| Formula | Symmetry | System | Functional | Remark | Result |
|---|---|---|---|---|---|
| monoclinic HfO2 | - | (Sc_{Hf}–Si_{Hf}) defect complex | HSE06 | some electrons of Sc_Hf–Si_Hf(-3) may be the host's own | net magnetic moment of the defect with charge -3 0 μB |
| HfZrO4 | Pc | (Sc_{Hf}–Si_{Hf}) defect complex, compositionally ordered alloy | HSE06 | the host may rearrange around Sc_Hf–Si_Hf(+1) | net magnetic moment of the defect with charge +1 2 μB |
| low quartz (SiO2) | - | (C_{Si}–Sn_{Si}) defect complex | HSE06 | the host may rearrange around C_Si–Sn_Si(-2) | net magnetic moment of the defect with charge -2 0 μB |
| beta-Ga2O3 | C2/m | N on O's site next to Si on Ga's site | HSE06 | the host may rearrange around N_O–Si_Ga(+6); N_O–Si_Ga(+6) may not be converged | net magnetic moment of the defect with charge +6 0 μB |